DFT results

Compound	Symmetry	Case	Theory	Remark	Result	experimental value
CsHfReN4	P-3	-	r2SCAN+rVV10	-	modulus of elasticity in shear 19 GPa; Young's modulus 50 GPa	-
Cs5As3O10	C2/c	-	DD-r2SCANH with spin-orbit coupling	-	computed E_gap 7.59 eV	-
Mg3(PO4)2	P21/c	-	DFT (r2SCAN)	-	computed E_gap 5.47 eV	-
Li2CdSiSe4	Pmn21	-	HSE06+D3	-	net spin moment 0.00 μ_B/atom	-
ordered GaTe0.75S0.25	R3m	(01-15) slab	r2SCAN+rVV10	-	γ_surf 0.47 J/m2	-
LiInI3	R-3	-	optB88-vdW	-	ρ_calc 4.56 g/cc; decomposition energy ΔEd (compound minus competing phases) 66 meV per atom	-
Er2Pt9Ga3	Cmcm	(110) surface	RPBE	on (110), nearest to Ga and Pt	RPBE activation energy for CO2 dissociation from the gas phase 0.78 eV; RPBE activation energy for CO2* dissociation 1.08 eV; transition-state energy ETS for dissociative adsorption of CO2 with the RPBE functional 0.78 eV; RPBE dissociative adsorption energy of CO2 (adjacent fragments) 0.12 eV	-
ScCo2Si2	I4/mmm	-	DFT (r2SCAN)	-	V/N 13.4 Å^3/atom	-
Hf6Ge11	P1	(11-1) surface	DFT (r2SCAN)	-	γ_surf 1.41 J/m2	-
Na2GaAlSe4	I-42m	-	hybrid DFT (HSE06)	-	V/N 23.2 Å^3/atom	-
CuPt3O4	Cmmm	-	DFT (r2SCAN)	-	V/N 12.4 Å^3/atom	-
In4Al2O9	Cmcm	-	hybrid DFT (HSE06)	-	computed E_gap 3.30 eV	-
β-CrPO4	-	ion: Cu, by: interstitial, directions: 1	r2SCAN (on a learned potential's structures, which DFT didn't relax again where its forces were small, with any size correction from that potential's own relaxations)	-	migration energy Em of Cu_i along the easiest route 2.49 eV	-
Zn15PdTe15	Pmn21	-	DFT (r2SCAN)	-	formation energy per atom -0.52 eV atom⁻¹	-
HP-Bi2O3	-	-	hybrid DFT (HSE06)	-	formation energy per atom -1.06 eV atom⁻¹	Bi2O3 (monoclinic, P21/c): formation enthalpy -574 kJ/mol (298 K)
LaPt3P	P4/nmm	-	DFT (r2SCAN)	-	net spin moment 0.00 μ_B/atom	-